formula, system, method, remark, binding energy (positive if bound) relative to interstitial F 7.8 Å into the Si (Fermi level at the VBM of Si) [eV], binding energy (positive if bound) relative to interstitial F 7.8 Å into the Si (Fermi level at mid-gap of Si) [eV], binding energy (positive if bound) relative to interstitial F 7.8 Å into the Si (Fermi level at the CBM of Si) [eV]
(110) silicon with a SiO2 overlayer, "Si dangling bond (backed by three Si, a centre of the Pb family) with added F near the interface, at a depth of 0.9 Å in the Si from interface 2", r2SCAN, "one site in one model; the site was built around H, so may be tight; a lower structure may be missing; not checked against measurements", 2.41, 2.79, 2.79